Crystal, Case, Functional, Remark, Shortest bond length N-Si [Å], Longest bond length N-Si [Å], Bond length N-Si (to the adsorbate) [Å]
beta-Si₃N₄ (0001) (clean surface), "surface N atom (bonded to 2 Si, and to Si of the adsorbate; 0.2 Å below the adsorbate-free surface's top heavy atom) beside reacted SiH2Cl2 (split into ClH2Si (on N and Si) and Cl (on Si)), coverage = 0.67/nm2", r2SCAN+rVV10, "the surface is metastable, as it has a lower form; other products may be lower", 1.74, 1.76, 1.71